DFT results

| formula | space group | system | theory | E$_f$ [eV atom⁻¹] |
|---|---|---|---|---|
| AgYSe$_2$ | P-3m1 | - | r²SCAN+rVV10 | -1.41 |
| Ca$_2$Ir$_2$PtSi$_5$ | Ibam | spin-unpolarized | r2SCAN | -0.83 |
| Cs$_2$CdCoO$_4$ | I-4 | - | r2SCAN | -1.35 |
| GdZn$_3$P$_3$ | P6$_3$/mmc | - | r²SCAN+rVV10 | -0.73 |